Computed values

monoclinic HfO2 [P21/c], Si on Hf's site next to a vacancy of O, on the O site with 3 Hf neighbours at a mean 2.08 Å, net spin 0 μB at charge -2 and 1 μB at charge -3, in a metastable form at charge -2
functional: HSE
remark: it has rearranged away from the named sites; one charge is never the lowest (negative U); such values missed their lab check
energy released on relaxing charge state -2 from the equilibrium geometry of charge state -3 to its own: 1.21 eV
Huang–Rhys factor S for relaxation in charge state -2 from the geometry of charge state -3: 28
accepting-mode phonon energy ħΩ for charge state -2, along the -2/-3 configuration coordinate: 38 meV
accepting-mode phonon energy ħΩ for charge state -3, along the -2/-3 configuration coordinate: 32 meV

4H-SiC, Si_{C}–O_{i}, C(h) site, total magnetization 0 μ_B (q = +2) and 1 μ_B (q = +1), metastable structure at q = +1
functional: HISS
remark: one charge is never the lowest (negative U); such values missed their lab check
energy released on relaxing charge state +2 from the equilibrium geometry of charge state +1 to its own: 1.49 eV
Huang–Rhys factor S for relaxation in charge state +2 from the geometry of charge state +1: 33
accepting-mode phonon energy ħΩ for charge state +2, along the +2/+1 configuration coordinate: 43 meV
energy released on relaxing charge state +1 from the equilibrium geometry of charge state +2 to its own: 0.96 eV
Huang–Rhys factor S for relaxation in charge state +1 from the geometry of charge state +2: 25
accepting-mode phonon energy ħΩ for charge state +1, along the +2/+1 configuration coordinate: 35 meV

diamond (C), B_{i}, net spin moment: 0 μB for charge -1, 1 μB for charge -2, metastable defect configuration for charge -1
functional: DD-r2SCAN
remark: the same atoms are lower as another defect; such values missed their lab check
energy released on relaxing charge state -1 from the equilibrium geometry of charge state -2 to its own: 0.27 eV
Huang–Rhys factor S for relaxation in charge state -1 from the geometry of charge state -2: 4.4
accepting-mode phonon energy ħΩ for charge state -1, along the -1/-2 configuration coordinate: 61 meV
energy released on relaxing charge state -2 from the equilibrium geometry of charge state -1 to its own: 0.30 eV
Huang–Rhys factor S for relaxation in charge state -2 from the geometry of charge state -1: 4.3
accepting-mode phonon energy ħΩ for charge state -2, along the -1/-2 configuration coordinate: 70 meV

bixbyite Sc2O3, V_{Sc}, Sc site with 6 O ligands, mean bond length 2.12 Å, net spin moment 1 μB when the charge is 0 and 0 μB when it is -1
functional: HSE
remark: one charge is never the lowest (negative U); such values missed their lab check
energy released on relaxing charge state 0 from the equilibrium geometry of charge state -1 to its own: 1.47 eV
Huang–Rhys factor S for relaxation in charge state 0 from the geometry of charge state -1: 28
accepting-mode phonon energy ħΩ for charge state 0, along the 0/-1 configuration coordinate: 49 meV
energy released on relaxing charge state -1 from the equilibrium geometry of charge state 0 to its own: 1.58 eV
Huang–Rhys factor S for relaxation in charge state -1 from the geometry of charge state 0: 30
accepting-mode phonon energy ħΩ for charge state -1, along the 0/-1 configuration coordinate: 48 meV